Simulation summary

Task: estimate the r²SCAN result for Al8CaCu4 (I4/mmm).
Answer: r2SCAN electron-phonon resistivity at room temperature in the lowest-resistivity direction 9.91 uOhm cm, ρ_max/ρ_min over crystal directions in r2SCAN 1.06, Ziman resistivity ρe-ph at T = 77 K (r²SCAN) 1.14 uOhm cm, r2SCAN relative temperature coefficient of the electron-phonon resistivity, d(ln ρ)/dT, at room temperature 0.392 % per K, Drude mean free time of electrons at room temperature from the r2SCAN functional 22.5 fs and ħω_p (r²SCAN) 4.60 eV

Task: estimate the r²SCAN result for Ir3Se8 (R-3).
Answer: r2SCAN electron-phonon resistivity at room temperature in the lowest-resistivity direction 122.33 uOhm cm, ρ_max/ρ_min over crystal directions in r2SCAN 7.08, Ziman resistivity ρe-ph at T = 77 K (r²SCAN) 33.49 uOhm cm, r2SCAN relative temperature coefficient of the electron-phonon resistivity, d(ln ρ)/dT, at room temperature 0.349 % per K, Drude mean free time of electrons at room temperature from the r2SCAN functional 5.9 fs and ħω_p (r²SCAN) 2.19 eV